Compound	Case	Functional	Remark	log10 of the zero-point-energy-corrected forward reaction frequency in Hz (s⁻¹) at 125 °C	log10 of the zero-point-energy-corrected forward reaction frequency in Hz (s⁻¹) at 400 °C
Si dangling bond back-bonded to three O atoms near the Si(111)/SiO$_2$ interface, model 2	1.2 Å into the amorphous SiO2 from interface 1, total charge 0, reaction: Si• + H2 → Si-H + H	r2SCAN + transition-state theory with a kT/h prefactor	one path at one site in one model; the same calculation in HSE06 missed its lab check	9.2	10.9